Ca2MgGe2 (P4/mbm) by DFT (r2SCAN) -> mass per unit volume 3.45 g/cc, E_compound − E_competing phases 88 meV per atom, cohesive energy (E_coh) 3.34 eV atom⁻¹, total density of states (TDOS) at E_F 0.40 per eV per atom
RbK2InSb2 (Ibam), no spin by r2SCAN+rVV10 -> mass per unit volume 3.52 g/cc, cohesive energy (E_coh) 2.36 eV atom⁻¹
Rb2CdSiTe4 (C2) by r2SCAN+rVV10 -> mass per unit volume 4.44 g/cc, E_compound − E_competing phases 36 meV per atom, cohesive energy (E_coh) 2.93 eV atom⁻¹
LaHfN2 (R-3m) by DFT (r2SCAN) -> mass per unit volume 10.02 g/cc, E_compound − E_competing phases -10 meV per atom, cohesive energy (E_coh) 6.74 eV atom⁻¹, total density of states (TDOS) at E_F 0.27 per eV per atom
monoclinic wolframite-type CuWO4 (P2/c) by r2SCAN+U -> mass per unit volume 7.90 g/cc, E_compound − E_competing phases 11 meV per atom; vs expt.: CuWO4 (P-1): density = 7.5 g/cm³ (298 K)
Tl2CuCdScTe4 (C2/m) by DFT (r2SCAN) -> mass per unit volume 6.87 g/cc, E_compound − E_competing phases 18 meV per atom, cohesive energy (E_coh) 3.14 eV atom⁻¹
Mg2TeS (R3m) by r2SCAN+rVV10 -> mass per unit volume 3.14 g/cc, E_compound − E_competing phases 97 meV per atom, cohesive energy (E_coh) 3.57 eV atom⁻¹
Yb2HfO4 (Pbam) by DFT (r2SCAN) -> mass per unit volume 10.66 g/cc, E_compound − E_competing phases 6 meV per atom, cohesive energy (E_coh) 6.59 eV atom⁻¹
SrBiFeTiO6 (Pc) by r2SCAN+U -> mass per unit volume 6.70 g/cc
CsNiO2 (Cmce) by r2SCAN+U -> mass per unit volume 4.23 g/cc
Cu3Ge (P63/mmc) by DFT (r2SCAN) -> mass per unit volume 8.86 g/cc, E_compound − E_competing phases 14 meV per atom, cohesive energy (E_coh) 3.87 eV atom⁻¹, total density of states (TDOS) at E_F 0.25 per eV per atom
CdNi2O4 (R-3m) by DFT (r2SCAN) -> mass per unit volume 6.41 g/cc, E_compound − E_competing phases 20 meV per atom, cohesive energy (E_coh) 4.22 eV atom⁻¹, total density of states (TDOS) at E_F 0.34 per eV per atom
CaIrO3 (Cmcm) by DFT (r2SCAN) -> mass per unit volume 8.24 g/cc, E_compound − E_competing phases -2 meV per atom, cohesive energy (E_coh) 5.45 eV atom⁻¹, total density of states (TDOS) at E_F 0.24 per eV per atom
LiMoO2 (I41/amd) by r2SCAN+U -> mass per unit volume 5.65 g/cc, E_compound − E_competing phases -37 meV per atom
Sr2CaSnSe2S2 (Cm) by r2SCAN+rVV10 -> mass per unit volume 4.24 g/cc, cohesive energy (E_coh) 4.56 eV atom⁻¹
Ni9In7Ga2 (P-62m) by DFT (r2SCAN) -> mass per unit volume 8.33 g/cc, E_compound − E_competing phases 15 meV per atom, cohesive energy (E_coh) 3.82 eV atom⁻¹, total density of states (TDOS) at E_F 0.43 per eV per atom